* amorphous Ga-Zn oxide (Ga:Zn = 1:2), O atom (bonded to 1 Ga and 3 Zn at 1.84 to 2.08 Å), defect-free, quenched sample 3: r2SCAN with semicore states (remark: such values missed their lab check; a learned potential made the glass) ¹⁷O quadrupole coupling C_Q (eQV_zz/h) -3.37 MHz
* a-InZnO (In:Zn = 5:1), O atom (of a hydroxyl; neighbours Zn at 2.25 Å (which has 4 O), In at 2.25 Å (4 O), In at 2.40 Å (6 O); H at 0.973 Å; 0.97 Å from the defect) at interstitial H (charge -1; as a hydroxyl; nearest metals Zn at 2.5 Å, Zn at 2.7 Å, In at 2.8 Å, In at 2.8 Å and In at 2.9 Å): LAK on r2SCAN geometries (remark: such values missed their lab check; a learned potential made the glass; it may ionize in a larger cell; metals trap two of the electrons, and in HSE06 such forms are almost never as stable as charge +1) ¹⁷O quadrupole coupling C_Q (eQV_zz/h) -6.77 MHz, asymmetry parameter of the nuclear quadrupole interaction 0.10